Calculations on the C_i-O_i defect pair in ruthenium (Ru) [P63/mmc, no. 194] (96-site supercell, pair separation 3.16 Å, 1 common host neighbor, C coordinated by 6 Ru and O by 4 Ru) with RPBE on rescaled r²SCAN geometries (remark: not checked against measurements; may not be converged with the cell's size) yield a binding energy E_b (positive values indicate an attractive interaction) of -0.132 eV.
With RPBE on rescaled r²SCAN geometries, we obtain for the Pt-C complex (substitutional Pt and off-center substitutional C on two Ni sites) in nickel monosilicide (NiSi) [Pnma, no. 62] (MnP-type structure, 96-site supercell, pair separation 3.47 Å, ideal site separation 3.34 Å, 1 shared host neighbour(s), C coordinated by 4 Si and 1 Ni) (remark: not checked against measurements; may include binding to the vacancy beside C; the interaction reaches far, so further shells and periodic images may matter) a binding energy E_b (positive values indicate an attractive interaction) of 0.099 eV.